Simulation summary

* H impurity at the Σ5 (310)[001] symmetric tilt grain boundary in face-centered cubic Rh, Γ = 1/0.91 atoms/nm²: RPBE (remark: the same calculation in r2SCAN missed its lab check) lowest segregation energy, referenced to an interstitial site in bulk Rh (negative values favour segregation) -0.30 eV